| formula | symmetry | case | method | remark | highest zone-center phonon [cm-1] |
|---|---|---|---|---|---|
| defect chalcopyrite CdAl2Se4 | I-4 | on the lattice of MgAl2Se4 | DFT-HSE06 | without LO-TO splitting | 381 |
| Br6Mo | R-3 | at 4 GPa | r²SCAN+rVV10 | without LO-TO splitting | 249 |